Calculated properties

H₂O₂ on Ir(111) bearing a (2×2) quarter layer of O at fcc sites (coverage 0.98 per nm², reacted: split into 2 × OH (on Ir), 1 O-O bond opened) was studied in RPBE (remark: not checked against measurements; other products may be lower), where its reactive adsorption energy from the gas (negative if exothermic) equals -2.27 eV.
Within optB88-vdW//rev-vdW-DF2, Al(CH3)3 adsorbed on Al-terminated θ-CuAl2(001) precovered with 1.6 acac per nm² (1.83 nm² cell, acac: acetylacetonate) (remark: the same calculation in rev-vdW-DF2 missed its lab check on clean surfaces; the surface itself rearranges) is found to have an energy of adsorption (negative = exothermic) of -1.23 eV.
The Ge–N complex (Ge(In)–N(O)) in bixbyite diindium trioxide (charge +3, spin 1/2, on the In site with 6 O at a mean 2.19 Å, about C1 symmetry, nucleus: N with 1 O at 1.35 Å and 1 Ge at 1.87 Å, part of the defect and with the most spin) was studied in DD-PBE0 on HSE06 geometries (remark: the sign means little, as η is near 1), where its ¹⁴N NQCC equals -4.05 MHz.
An O atom (in C6H15O3Ti; bonded to C and Ti) of the adsorbed product of the step O-Ti(OiPr)3* + H2O → O-Ti(OH)(OiPr)2* + iPrOH (earlier: Ti(OiPr)4 binds at O-H and loses OiPr as iPrOH) on hydroxyl-covered anatase TiO₂(001) with a terminal OH density of 4.7 × 10¹⁴ cm⁻² (coverage 0.78 × 10¹⁴ cm⁻²) was studied in r2SCAN ΔSCF on r2SCAN+rVV10 geometries (remark: not checked against measurements; the real surface's full reconstruction is left out; the product may have lower forms), where its core-level O 1s binding-energy shift (relative to O bonded to C and Ti in gaseous Ti(OiPr)4) equals 0.08 eV, its initial-state part of the O 1s shift (relative to O bonded to C and Ti in gaseous Ti(OiPr)4) equals 1.21 eV and its final-state (screening) part of the O 1s shift (relative to O bonded to C and Ti in gaseous Ti(OiPr)4) equals -1.13 eV.
the reaction Al(N(CH3)2)* → Al* + N(CH3)2* on Al/Ni-terminated NiAl(110) precovered with 6.4 O per nm² (0.94 nm² cell) was studied in harmonic transition-state theory on rev-vdW-DF2 (remark: this method missed its lab check on clean surfaces' barriers; the surface itself rearranges; the search may have missed a lower arrangement of the layer), where its log10 of the forward rate constant in s⁻¹ at 200 °C equals -3.5, its log10 of the forward rate constant in s⁻¹ at 300 °C equals -0.8, its log10 of the forward rate constant in s⁻¹ at 400 °C equals 1.1 and its log10 of the site-normalized backward rate constant in s⁻¹ at unit coverages, 300 °C equals 6.7.
Within r2SCAN+rVV10, hexafluorobutadiene adsorbed on dried amorphous SiO2, with strained, exposed Si and 1.4 free OH per nm² (coverage 0.69 per nm², intact) (remark: one small patch, and a learned potential made the glass; the surface is metastable, as it has a lower form; at best metastable, as a reacted form is lower in r2SCAN+rVV10) is found to have a Q_Bader(adsorbate), net of -0.04 e and an adsorption-induced vacuum level shift of -0.01 eV.
Within harmonic transition-state theory on RPBE//rev-vdW-DF2, the reaction AlCl3I* → AlCl2I* + Cl* on Al-terminated Al3Ta(110) is found to have a log10 of the forward rate constant in s⁻¹ at 200 °C of 4.7, a log10 of the forward rate constant in s⁻¹ at 300 °C of 6.1, a log10 of the forward rate constant in s⁻¹ at 400 °C of 7.1 and a log10 of the site-normalized backward rate constant in s⁻¹ at unit coverages, 300 °C of 0.5.
Within LDA on r2SCAN geometries, the I2 stacking fault on (0001) in osmium (Os) (P6₃/mmc) (2% biaxial tensile strain in the plane) (remark: not checked against measurements) is found to have a fault energy per unit area of 897 mJ/m².
Within RPBE//rev-vdW-DF2, the reaction Al(C2H5)2(MeCp)* → Al(C2H5)2* + (MeCp)* on Al/Sc-terminated Al3Sc(111) (remark: this method puts whole depositions too far uphill) is found to have an energy change of the surface reaction, each species adsorbed on its own of -1.11 eV.
structurally amorphous Rh₈₀O₂₀ (melt-and-quench structure, atoms held fixed) was studied in r2SCAN + Kubo-Greenwood on PBEsol geometries (remark: this method missed its lab check on glasses; a learned potential made the glass), where its residual dc resistivity equals 98.5 micro-ohm cm.
A Zr-site vacancy in dizirconium silicide (Zr₂Si) (I4/mcm) was studied in r2SCAN + transition-state theory with r2SCAN vibrations (remark: this method missed its lab check on diffusion in compounds; uses lower magnetic states in which it wasn't relaxed), where its log10(D_defect,c / cm² s⁻¹) at 300 °C equals -17.3.
Within r2SCAN+SOC + Boltzmann transport with a constant mean free path, LaRhGe₂ (Cmcm) (r2SCAN cell and atomic positions, with b > a > c) (remark: the same calculation in r2SCAN missed its lab check; a component's sign depends on the scattering that is assumed; so anisotropic that a polycrystal's value can lie far from the mean) is found to have a low-field Hall coefficient R_0 for H ∥ a at T = 295 K of 4.07 ×10⁻¹⁰ m³/C, an ordinary R_H at 295 K (H ∥ b, low-field limit, negative if electron-like) of -0.229 ×10⁻¹⁰ m³/C, a low-field ordinary Hall coeff. (295 K, B ∥ c, n-type negative) of 1.68 ×10⁻¹⁰ m³/C and an orientationally averaged weak-field ordinary Hall coefficient at 295 K of 1.84 ×10⁻¹⁰ m³/C.
the symmetric Σ17 (530) [001] tilt boundary in body-centered cubic tantalum was studied in r2SCAN meta-GGA (remark: not checked against measurements), where its work of separation per unit area equals 4.02 J/m^2.
Within ωB97M-V/C-PCM//B3LYP-D4, HF₂⁻ attack on a SiH₂(OH)-SnH₃ cluster representing SiGeSn with Si–Sn bond rupture in aqueous medium (1 M etchant, +3 explicit H2O, direct reaction, no adduct formed) (remark: this method missed its lab check; in ωB97M-V/SMD it lies below a neighboring minimum, so is no barrier from that side) is found to have a Gibbs free energy change at 25 °C from the isolated reactants to the third transition state (transfer of hydrogen) of -14.9 kJ/mol.
BBr adsorbed on Mo(110) was studied in optB88-vdW//rev-vdW-DF2 (remark: the same calculation in rev-vdW-DF2 missed its lab check), where its ΔE_form with BH₃, HBr and H₂ gases as the energy reference equals -2.35 eV.
gaseous TiF4(SMe2) was studied in PBE0-D3(BJ), where its magnitude of the dipole moment equals 4.80 D, its E_HOMO equals -7.83 eV, its calculated HOMO–LUMO gap equals 5.43 eV, its ZPVE equals 228.6 kJ/mol, its absolute entropy at 298 K (standard state) equals 447 J/(mol K) and its harmonic frequency of the mode with the highest IR intensity equals 735 cm⁻¹.